First-principles data

With PBE0-D3(BJ), we obtain for the gas-phase reaction AlMe2(hfac) → AlMe2 + hfac (hfac: hexafluoroacetylacetonato) (remark: not checked against measurements) a bond dissociation enthalpy at 298 K of 567.1 kJ/mol and a reaction entropy at 298 K and 1 bar of 216 J/(mol K). With rev-vdW-DF2//r2SCAN+rVV10, we obtain for the reaction S(surface) + 1/2 Cl2(g) → Cl(surface) + 1/2 S2(g) on monolayer MoS2, after replacing 11.5 S per nm² by Cl (1.40 nm² cell) (remark: not checked against measurements) a mean reaction energy (from zero up to this coverage) of 1.05 eV.